Pt5Au [P4/mmm]; DFT (LDA) (remark: doubtful: it includes the strain energy of another functional's geometry); formation energy: 0.04 eV/atom